Computed values

Task: estimate the HSE result for a Ba_Hf-F_O pair in monoclinic hafnium oxide (charge 0, spin 1/2, on the O site with 3 Hf at a mean 2.08 Å, about C1 symmetry, nucleus: O with 3 Hf at 2.00 to 2.88 Å, 1 O at 2.04 Å and 1 Ba at 2.45 Å, 2.04 Å from the atom with the most spin) (remark: this charge is never the stable one).
Answer: principal ¹⁷O hyperfine value (smallest in size) 5.16 MHz, principal ¹⁷O hyperfine value (middle in size) 6.81 MHz, principal ¹⁷O hyperfine value (largest in size) -213 MHz and core-polarization part of the isotropic ¹⁷O hyperfine coupling 62.6 MHz

Task: estimate the r2SCAN+rVV10 on rev-vdW-DF2 geometries result for an ordered monolayer of the alcohol C8H18O (R-OH → RO* + H*, R = octyl, H* on a surface anion) on clean AlN(10-10) (2.59 molecules per square nanometre, with 2 in the computational cell) (remark: this kind of calculation missed its lab check; such changes were mostly too negative).
Answer: change in work function on coating (the step in the vacuum level, with no band bending) -0.32 eV

Q: What does r2SCAN+rVV10 give for the reaction Ga-O + NH3 → Ga-NH2 + H-O of one molecule with one Ga-O bond in InGaZnO4 (amorphous) (one typical bond, r(Ga–O) = 1.84 Å, CN(attacked Ga) = 4 O, CN(leaving O) = 2 Ga + 1 Zn, θ at O = 115°, 122° relative to the bond) (remark: this method missed its lab check on reaction energies; a learned potential made the glass; other bonds change too; the search is unsure in glasses with a metal; the attacked bond doesn't fully break; includes a lasting rearrangement of the glass)?
A: The free energy of reaction (each gas at 1 bar, 25 °C) is 2.09 eV, the free energy of reaction (each gas at 1 bar, 400 °C) is 2.78 eV and the free energy of reaction (each gas at 1 bar, 900 °C) is 3.66 eV.

Q: What does binary-encounter-Bethe (BEB) theory on G0W0 levels//ωB97X-D3(BJ) give for gaseous SiPh(OMe)2 (name: dimethoxo(phenyl)silicon) (remark: not checked against measurements)?
A: The total electron-impact ionization cross section at 8 eV is 0.0726 Å², the total electron-impact ionization cross section at 10 eV is 0.631 Å², the total electron-impact ionization cross section at 12 eV is 1.75 Å², the total electron-impact ionization cross section at 15 eV is 4.54 Å², the total electron-impact ionization cross section at 20 eV is 10.2 Å² and the total electron-impact ionization cross section at 30 eV is 18.6 Å².

Task: estimate the PBE0-D3(BJ)/SMD//B3LYP-D4 result for the aqueous oxidation of the Si-Si bond of Si(SiH3)F2-SiH3 (a cluster model of silicon) by H2O2 (1 further explicit water, etchant at 1 mol/L, multistep oxidation) (remark: this method missed its lab check).
Answer: Gibbs energy barrier at 25 °C (largest rise from the reactants or any minimum reached first) 104.4 kJ/mol and log10 of the Eyring rate per bond in s⁻¹ (25 °C, 1 mol/L of etchant) -5.5

Task: estimate the r²SCAN result for a freestanding [10-10]-oriented nanowire, 1.05 nm in diameter, of rhenium (P63/mmc, hexagonal) (28 atoms/cell) (remark: this method missed its lab check on elements' work functions; magnetic here, unlike the bulk, perhaps spuriously).
Answer: work function 4.50 eV

Task: estimate the optB88-vdW//rev-vdW-DF2 result for CH3CH(CH3)OH(ads) → CH3CH(CH2)OH(ads) + H(ads) on Rh(111) at a Cl precoverage of 6.0 nm⁻² (A = 1.01 nm²) (remark: the same calculation in rev-vdW-DF2 missed its lab check on clean surfaces' barriers).
Answer: activation barrier from the adsorbed reactant 0.94 eV and energy of the transition state less that on the clean surface, both relative to the gas 0.04 eV

Task: estimate the ωB97M-V/C-PCM//B3LYP-D4 result for Si–N bond cleavage in the silicon nitride cluster model Si(NH2)F2-N(SiH3)2 by HF with H3PO4 in aqueous solution (extra explicit H2O: 3, etchant: 1 mol/L, preassociated, mechanism: associative) (remark: this method missed its lab check; the change with temperature is unreliable; another of the molecules may react from a side branch more easily; rough, as its top isn't a saddle; ωB97M-V's Si-N barriers are far below those from measured etch rates).
Answer: log10 of the Eyring rate per bond in s⁻¹ (80 °C, 1 mol/L of preassociated etchant) 6.1 and log10 of the Eyring rate per bond in s⁻¹ (160 °C, 1 mol/L of preassociated etchant) 5.6

Q: What does r2SCAN on r2SCAN+rVV10 geometries give for a C atom (bonded to 3 H and Al, and to Ni of the surface) of intact adsorbed AlMe2(OiPr) on pristine NiSi(010) in the Pnma setting with b as the smallest lattice parameter (areal coverage of 0.44 per square nanometer) (remark: the thin slab distorts; the surface is metastable, as it has a lower form; at best metastable, as a reacted form is lower)?
A: The Bader charge of C (ground state) is -0.75 e, the Bader charge of C (with the core hole, counting its charge) is -1.39 e and the adsorbate's gain of Bader electrons with the core hole (which overstates the charge transfer) is 0.41.

Q: What does ωB97M-V/SMD//B3LYP-D4 give for HF2⁻ attack on a Zr(OH)3-OZr(OH)3 cluster representing ZrO2 with Zr–O bond rupture in aqueous medium (with 6 extra explicit water molecules and 1 M etchant, route where the new group first attaches to the metal) (remark: this method missed its lab check; includes the metal's uptake of water; the metal may hold too few waters; forms with a further bridge, which can be much lower, were left out)?
A: The electronic energy of the product complex relative to the separated reactants is -217.2 kJ/mol.

Task: estimate the LAK with a full core hole on r2SCAN geometries result for the mean spectrum of 8 random O atoms in a-In–Ga–Zn–O with cation ratio In:Ga:Zn = 2:2:1 (pristine, quenched model 6, 1 eV broadening, energies calibrated against the measured ZnO peak) (remark: not checked against measurements; a learned potential made the glass).
Answer: peak cross-section of the O K-edge absorption (the only peak) 0.91 Mb

Task: estimate the transition-state theory on r2SCAN+rVV10 with PBEsol's prefactor result for a single copper adatom on Al(111) whose surface layer is a quarter Mn (remark: not checked against measurements; the adatom is metastable, as it's lower once it enters or rearranges the surface; the adatom is partly embedded, or the surface buckles under it; the added element's arrangement is assumed; only a scale, as the barrier is under 3 kT).
Answer: rate per path of hopping in the easiest direction (25 °C) 1.1e+12 s⁻¹, rate per path of hopping in the easiest direction (100 °C) 1.5e+12 s⁻¹, rate per path of hopping in the easiest direction (250 °C) 2.2e+12 s⁻¹ and rate per path of hopping in the easiest direction (400 °C) 2.7e+12 s⁻¹

Task: estimate the r2SCAN+rVV10 result for the band of the W-O stretch of O bonded to Hf and three W (the 3rd highest in wavenumber of 3 such; one mode per cell) at the reacting site after the step HfCl4 → HfCl3* + Cl* on (2×1)-O on W(110), 0.5 ML, threefold hollow adsorption (simulation cell of 1.1 nm²) (remark: such values missed their lab check in r2SCAN+rVV10; the product may have lower forms).
Answer: harmonic wavenumber 328 cm-1

Task: estimate the r²SCAN result for a Ge_Y-H_i pair in cubic yttrium oxide (Ia-3, cubic) (charge 0, C1 symmetry, local vibrational mode: the 2nd highest of 3, a bend or wag of H across its bond to O).
Answer: isotope shift of the harmonic wavenumber (D in place of the defect's H) -241.1 cm-1, harmonic H/D wavenumber ratio (D in place of the defect's H) 1.370 and isotope shift of the harmonic wavenumber (¹⁸O in place of ¹⁶O at an O 1.00 Å from the defect's H) -1.4 cm-1

Task: estimate the r2SCAN+rVV10 result for the reaction O-H* + O-SbCl2* → (O)2SbCl* + HCl (later ligand exchange; following O-H* + SbCl3 → O-SbCl2* + HCl; the grafted Sb is bonded to one O of the surface) on amorphous SiO2 surface with an OH density of 4.1 nm⁻² (surface supercell of 1.45 nm²) (remark: not checked against measurements; one patch of a glass that a learned potential made).
Answer: reaction energy (to the separated products) 0.81 eV, reaction energy (to the adsorbed products, before desorption) 0.37 eV and desorption energy of the gaseous product 0.44 eV

Task: estimate the binary-encounter-Bethe (BEB) theory on G0W0 levels//ωB97X-D3(BJ) result for gaseous IrF(CO)2 (name: dicarbonylfluoroiridium) (remark: not checked against measurements).
Answer: total electron-impact ionization cross section at 70 eV 12.5 Å², total electron-impact ionization cross section at 100 eV 12.7 Å², total electron-impact ionization cross section at 200 eV 10.9 Å², total electron-impact ionization cross section at 500 eV 6.82 Å² and total electron-impact ionization cross section at 1000 eV 4.25 Å²

Q: What does r2SCAN on HSE06 geometries give for Ca on Ga's site next to a vacancy of Ga in β-Ga2O3 (C2/m) (charge -1, spin 1/2, on the Ga site with 4 O at a mean 1.84 Å and the Ga site with 6 O at a mean 2.00 Å, about C1 symmetry, nucleus: Ga with 4 O at 1.83 to 1.85 Å, 3.96 Å from the atom with the most spin)?
A: The quadrupole coupling eQVzz/h of ⁶⁹Ga is 16.4 MHz and the net spin on the atom (in its Voronoi cell) is 0.001 electrons.

Q: What does r²SCAN give for nickel disilicide (Fm-3m, cubic) (fluorite structure, (001)[100] shear, other stress components relaxed) (remark: this method missed its lab check)?
A: The ideal shear strength (first peak of the true stress) is 11.2 GPa and the ratio of the ideal strength to the shear modulus is 0.109.

Q: What does PBE0-D3(BJ)/SMD//B3LYP-D4 give for the aqueous cleavage of the Sn-O bond of Sn(CH3)(OH)2-OSn(OH)2CH3 (a cluster model of a tin-oxo resist) by HF with H3O⁺ (3 further explicit waters, etchant at 1 mol/L, its parts already together, a path on which the metal first binds the new group) (remark: this method missed its lab check; the metal has fewer neighbors than in many solids, so may react far more easily than its film; the metal may hold too few waters; ωB97M-V's barriers on metals are below measured ones; forms with a further bridge, which can be much lower, were left out)?
A: The log10 of the Eyring rate per bond in s⁻¹ (25 °C, 1 mol/L of preassociated etchant) is 6.4.

Q: What does ωB97M-V//ωB97X-D3(BJ) give for the gas-phase dissociation MnCp(CO)2(NH3)⁺ → MnCp(CO)2 + NH3⁺ (remark: not checked against measurements; the double hybrid and the other functionals disagree; a ground state's spin is unsure)?
A: The dissociation energy at 0 K is 5.04 eV.

Q: What does rev-vdW-DF2 give for subsurface interstitial N under the Ru(10-11) surface (the most weakly bound atom of an adsorbed layer of 10.6 N atoms/nm² (7 per cell), with the others left on the surface, most stable site up to 2.15 Å deep)?
A: The largest displacement of a host atom (in the cell, from all its N atoms together) is 0.56 Å and the strain energy of the host lattice (in the cell, from all its N atoms together) is 2.86 eV.

Q: What does r2SCAN+rVV10 on rescaled r2SCAN geometries give for bromine trapped by the platinum vacancy in platinum dialuminide (Fm-3m, cubic) (Br coordinated by 8 Al, vacancy formation energy included, Br referenced to Br2 gas and removed Pt to elemental Pt) (remark: not checked against measurements)?
A: The solution energy (without zero-point energy) is 2.39 eV and the solution energy (with zero-point energy from r2SCAN) is 2.39 eV.

Task: estimate the harmonic transition-state theory on r2SCAN+rVV10//rev-vdW-DF2 result for the reaction Ti(N(CH3)2)3(Cp)* → Ti(N(CH3)2)3* + (Cp)* on Si-terminated C54-TiSi2(111) precovered with 17.6 Ti per nm² (A = 1.82 nm²) (remark: the same calculation in rev-vdW-DF2 missed its lab check on clean surfaces' barriers; the program warned about an electronic state; may be too fast, as any rise to the separated fragments isn't counted).
Answer: log10 of the reaction probability per collision from the gas (300 °C) 0.0

Task: estimate the detailed balance with unit sticking on rev-vdW-DF2 result for Al(CH3CH(CH2)CH3)3 adsorbed on Al-terminated RuAl(100) (remark: this method missed its lab check on binding energies).
Answer: log10 of the desorption rate constant in s⁻¹ (200 °C) 1.8, log10 of the desorption rate constant in s⁻¹ (300 °C) 4.8 and log10 of the desorption rate constant in s⁻¹ (400 °C) 6.9